Hf2TaS5Se (space group Cm) by PBE+D3(BJ) -> density of states within about 0.2 eV of the Fermi level 0.293 states/eV per atom